Computed values

crystal; symmetry; method; result
C5H4O4N2; P2_1; r2SCAN+rVV10 shifted to the HSE06 gap; "photon energy at which the direct absorption coefficient reaches 1 μm⁻¹ 2.93 eV; computed energy difference ΔE (absorption onset minus band gap) 0.11 eV; photon energy at which the direct absorption coefficient reaches 10 μm⁻¹ 2.93 eV; direct contribution to the absorption coefficient at 589 nm 0.00 per μm; η_max of an ideal 0.5 μm thick solar cell (direct transitions only) 4.8 %"
ScZrNi; Cm; r2SCAN meta-GGA; "average Bader charge of Sc 1.26 e; average Bader charge of Zr 0.58 e; average Bader charge of Ni -1.85 e"
TaMoS4; Cmm2; r2SCAN+rVV10 shifted to the HSE06 gap; "refractive index n along [100] at λ = 589 nm 3.31; index of refraction for b-polarized light (589 nm) 2.42; c-axis refractive index at 589 nm 3.01"
Er2YbS4; Pnma; r2SCAN meta-GGA; "shear modulus G 38.5 GPa; Young's modulus of elasticity 98.1 GPa; Poisson ratio (ν) 0.27; crystal density 6.66 g/cm³; bulk modulus under hydrostatic loading 72.5 GPa; universal elastic anisotropy (AU) 0.50"